Computed values

PdAu2Al6(100) surface (Immm), 4.2 Å thick
functional: LDA
N(E) within ~0.2 eV of EF: 0.567 states/eV per atom

Ta2Pt(101) surface (I4/mmm), 13.7 Å thick
functional: vdW-DF-C09
N(E) within ~0.2 eV of EF: 0.811 states/eV per atom

ZrTiSe4 (C2/m)
functional: rev-vdW-DF2
N(E) within ~0.2 eV of EF: 0.194 states/eV per atom

Ti2RhSi2 (P4/mbm), (100) surface, 9.1 Å film
functional: LDA
N(E) within ~0.2 eV of EF: 0.625 states/eV per atom

ScHfN (P3m1)
functional: HSE
N(E) within ~0.2 eV of EF: 0.528 states/eV per atom
average band velocity magnitude at EF: 3.538 10⁵ m/s

Zr3Co2PtAl3(10-10) surface (P-62m), 12.0 Å thick
functional: HSE03
N(E) within ~0.2 eV of EF: 0.600 states/eV per atom

Co2Ag2Cu3(100) surface (C2/m), 8.5 Å thick
functional: r²SCAN
N(E) within ~0.2 eV of EF: 0.404 states/eV per atom
electron spin polarization in an energy window around EF: -37.14 %
maximum local spin moment: 1.978 μB

Nb6WPd(100) surface (I4/mmm), 6.9 Å thick
functional: GGA-PBEsol
N(E) within ~0.2 eV of EF: 1.300 states/eV per atom